Compound; Functional; Remark; Result
cubic CaSe (100) on hexagonal AlN (10-10); r2SCAN+rVV10; -; "W_sep 0.815 J/m^2; shortest nearest-neighbor distance across the interface 2.42 Å; interface dipole potential -0.850 eV"
orthorhombic Sb2Se3 (100) on tetragonal AlGaAs2 (100) [zincblende (110)]; r2SCAN+rVV10; -; "W_sep 0.436 J/m^2; shortest nearest-neighbor distance across the interface 2.54 Å; interface dipole potential -0.689 eV"
hexagonal AlB2 (10-12) on tetragonal AgGaTe2 (110); r2SCAN+rVV10; this method failed a lab check: work of separation; W_sep 1.10 J/m^2
cubic Pt (111) on cubic PdSb2 (100), lattice match 3; r2SCAN+rVV10; -; "W_sep 2.32 J/m^2; shortest nearest-neighbor distance across the interface 2.52 Å; contact potential difference Φ(film) − Φ(substrate) 1.07 eV"
P-4m2 InGaP2(112) [zincblende (110)] on R3m MoS2(0001); r2SCAN+rVV10; -; "W_sep 0.272 J/m^2; shortest nearest-neighbor distance across the interface 3.26 Å; interface dipole potential -0.0537 eV"
P21/c Co2Al9(101) on P63/mmc Ti2AlC(0001); r2SCAN+rVV10; -; "W_sep 4.07 J/m^2; shortest nearest-neighbor distance across the interface 2.40 Å; contact potential difference Φ(film) − Φ(substrate) -0.707 eV"
P63mc InN(10-10) on Fm-3m NaBr(100), fit 3; r2SCAN+rVV10; -; "W_sep 0.506 J/m^2; shortest nearest-neighbor distance across the interface 2.50 Å; interface dipole potential 0.521 eV"
Im-3m Nb(100) on P42/mnm SnO2(110), fit 2; r2SCAN+rVV10; this method failed a lab check: work of separation; W_sep 3.36 J/m^2
cubic SrMg (100) on cubic TaN (100), lattice match 2; r2SCAN+rVV10; -; "W_sep 1.77 J/m^2; shortest nearest-neighbor distance across the interface 2.08 Å; contact potential difference Φ(film) − Φ(substrate) 0.246 eV"
rhombohedral Ga2O3 (01-12) on cubic AlP (110); r2SCAN+rVV10; -; "W_sep 1.44 J/m^2; shortest nearest-neighbor distance across the interface 1.70 Å; interface dipole potential -1.01 eV"
P63/mmc Hf2S(10-10) on Fm-3m TaN(100); r2SCAN+rVV10; -; "W_sep 2.36 J/m^2; shortest nearest-neighbor distance across the interface 2.25 Å; contact potential difference Φ(film) − Φ(substrate) 1.20 eV"
tetragonal CaCrO4 (110) on rhombohedral B6P (0001); r2SCAN+rVV10; -; "W_sep 2.37 J/m^2; shortest nearest-neighbor distance across the interface 1.41 Å; interface dipole potential -0.145 eV"
Pa-3 PtP2(100) on Fd-3m Ge(100); r2SCAN+rVV10; -; "W_sep 1.85 J/m^2; shortest nearest-neighbor distance across the interface 2.51 Å; interface dipole potential 0.983 eV"
I4/mmm In(101) on P6/mmm TiB2(10-11); r2SCAN+rVV10; -; "W_sep 1.90 J/m^2; shortest nearest-neighbor distance across the interface 2.34 Å; contact potential difference Φ(film) − Φ(substrate) -0.587 eV"
Pnma LaYO3(001) on F-43m DyNiSb(110); r2SCAN+rVV10; -; "W_sep 1.96 J/m^2; shortest nearest-neighbor distance across the interface 2.12 Å; interface dipole potential -1.06 eV"
cubic TaIr3 (100) on GaSe (0001) (P63/mmc); r2SCAN+rVV10; this method failed a lab check: work of separation; W_sep 1.21 J/m^2
tetragonal Ta5Si3 (101) on cubic Rb2Se (111); r2SCAN+rVV10; this method failed a lab check: work of separation; W_sep 0.956 J/m^2
cubic CaTe (100) on cubic CdTe (110); r2SCAN+rVV10; -; "W_sep 0.439 J/m^2; shortest nearest-neighbor distance across the interface 3.00 Å; interface dipole potential -0.839 eV"
Fm-3m SrSe(100) on R-3m KLaO2(0001); r2SCAN+rVV10; -; "W_sep 0.175 J/m^2; shortest nearest-neighbor distance across the interface 3.46 Å; interface dipole potential 0.480 eV"
hexagonal NbGe2 (0001) on trigonal Mg4Nb2O9 (0001); r2SCAN+rVV10; this method failed a lab check: work of separation; W_sep 1.10 J/m^2
P21/m Ir4Si5(001) on Fm-3m Au(100); r2SCAN+rVV10; -; "W_sep 2.71 J/m^2; shortest nearest-neighbor distance across the interface 2.32 Å; contact potential difference Φ(film) − Φ(substrate) -0.801 eV"
hexagonal GdInO3 (10-10) on TiO2 (110) (P42/mnm); r2SCAN+rVV10; -; "W_sep 1.43 J/m^2; shortest nearest-neighbor distance across the interface 1.78 Å; interface dipole potential -1.88 eV"
trigonal SrMg2As2 (0001) on hexagonal MoSe2 (0001); r2SCAN+rVV10; -; "W_sep 0.425 J/m^2; shortest nearest-neighbor distance across the interface 2.93 Å; interface dipole potential -0.318 eV"
orthorhombic SiS2 (100) on hexagonal SrIn2P2 (0001); r2SCAN+rVV10; -; "W_sep 0.315 J/m^2; shortest nearest-neighbor distance across the interface 2.81 Å; interface dipole potential -0.589 eV"